monoclinic HfO₂, Al-on-Hf substitution (Al_{Hf}), net spin 2 μB at charge +1 and 1 μB at charge 0 by HSE (remark: the same atoms are lower as another defect) -> generalized coordinate change ΔQ, charge states +1/0 2.90 amu^½ Å, peak atomic displacement for the +1/0 charge-state pair 0.14 Å